Simulation summary

With r2SCAN, we obtain for TmPtIn (P-62m) a shear modulus of 39 GPa and an E-modulus of 105 GPa.
With r²SCAN+rVV10, we obtain for FeRh5Ga4 (P4/mmm) a shear modulus of 86 GPa and an E-modulus of 228 GPa.
With r2SCAN, we obtain for La3Mg2Ag3In (Amm2) a shear modulus of 13 GPa and an E-modulus of 36 GPa.
Calculations on Os2Si (Pnma) with r2SCAN yield a shear modulus of 146 GPa and an E-modulus of 381 GPa.
Calculations on Zr3AsTe3 (P2_1/m) with r²SCAN+rVV10 yield a shear modulus of 40 GPa and an E-modulus of 99 GPa.
With r2SCAN, we obtain for BaCa2Si3O9 (P-1) a shear modulus of 44 GPa and an E-modulus of 113 GPa.
With r²SCAN+rVV10, we obtain for double perovskite Cs2NaYBr6 a shear modulus of 12 GPa and an E-modulus of 30 GPa.
Calculations on MgS2O7 (P212121) with r2SCAN yield a shear modulus of 27 GPa and an E-modulus of 67 GPa.
Calculations on Sc3Hf2Sb3 (Cmcm) with r2SCAN yield a shear modulus of 42 GPa and an E-modulus of 106 GPa.
Calculations on MgSO3 (R-3) with r2SCAN yield a shear modulus of 40 GPa and an E-modulus of 102 GPa.
With r²SCAN+rVV10, we obtain for Sr8Sb4OF2 (I4/mmm) a shear modulus of 30 GPa and an E-modulus of 74 GPa.
Calculations on SrAg5 (P6/mmm) with r2SCAN yield a shear modulus of 24 GPa and an E-modulus of 64 GPa.
Calculations on DyCrO4 (I4_1/amd) with r²SCAN+U yield a shear modulus of 52 GPa and an E-modulus of 139 GPa.
With r2SCAN, we obtain for La3Ni13B2 (P6/mmm) a shear modulus of 68 GPa and an E-modulus of 178 GPa.
Calculations on Li16Fe8CrB7O32 (P1) with r²SCAN+U yield a shear modulus of 47 GPa and an E-modulus of 124 GPa.
With r2SCAN, we obtain for Ca2Nd2NiMnO8 (P2_1) a shear modulus of 63 GPa and an E-modulus of 166 GPa.
Calculations on PdMo7Se16 (P1) with r²SCAN+rVV10 yield a shear modulus of 27 GPa and an E-modulus of 68 GPa.
Calculations on ScBC (P6_3/mmc) with r2SCAN yield a shear modulus of 225 GPa and an E-modulus of 510 GPa.
With r2SCAN, we obtain for PbSe2 (I4/mcm) a shear modulus of 21 GPa and an E-modulus of 54 GPa.
Calculations on ZrCo2Si2 (I4/mmm) with PBEsol yield a shear modulus of 119 GPa and an E-modulus of 299 GPa.
With r2SCAN, we obtain for La16MnO16Se3S8 (Fmm2) a shear modulus of 37 GPa and an E-modulus of 96 GPa.
With r2SCAN, we obtain for CaScBi (I4/mmm) a shear modulus of 31 GPa and an E-modulus of 76 GPa.
With r²SCAN+U+rVV10, we obtain for Ni3Ge2O5(OH)4 (P31m) a shear modulus of 27 GPa and an E-modulus of 72 GPa.
Calculations on Mg2Pt5Si3 (Cmc2_1) with r²SCAN+rVV10 yield a shear modulus of 46 GPa and an E-modulus of 127 GPa.
Calculations on Pb3TiO5 (P21) with r2SCAN yield a shear modulus of 22 GPa and an E-modulus of 52 GPa.
As measured, Ni31Si12 (P321) has a Young's modulus of 177 GPa (average for polycrystalline thin film). With r2SCAN, we obtain for γ-Ni31Si12 a shear modulus of 76 GPa and an E-modulus of 204 GPa.
Calculations on NiB2O4 (C2/c) with r²SCAN+U yield a shear modulus of 125 GPa and an E-modulus of 313 GPa.
With r²SCAN+U, we obtain for LiZn7Ni8O16 (R-3m) a shear modulus of 70 GPa and an E-modulus of 188 GPa.
Calculations on Pr3SnN (Pm-3m) with r2SCAN yield a shear modulus of 51 GPa and an E-modulus of 127 GPa.
Calculations on G-phase Ti6Ni7Al16 with r2SCAN yield a shear modulus of 104 GPa and an E-modulus of 251 GPa.
Calculations on Nb2Cr4Si5 (Ibam) with r2SCAN yield a shear modulus of 130 GPa and an E-modulus of 309 GPa.
With r2SCAN, we obtain for ε-TiO a shear modulus of 145 GPa and an E-modulus of 360 GPa.